MgZnSi2N4 (Pc) by DFT-PBE → formation energy referenced to the Pna21 phases of ZnSiN₂ and MgSiN₂ -4.567 meV/atom
Mg3ZnSi4N8 (P1) by DFT-PBE (remark: doubtful: it includes the strain energy of another functional's geometry) → formation energy referenced to the Pna21 phases of ZnSiN₂ and MgSiN₂ 0.009 meV/atom